1. InP:Zr (F-43m, N_Zr = 6.1×10²⁰ cm⁻³, 3.12% of In sites), neutral-dopant supercell, cell held at the pristine r2SCAN+rVV10 lattice, point symmetry -42m at the site, spin-orbit coupling omitted: TASK on r2SCAN geometries (remark: not checked against measurements; another form is close in energy, and other methods may prefer it) Zr character at the bottom of the conduction band 0.2 %, CB edge exchange splitting (minority spin minus majority spin) 0.012 eV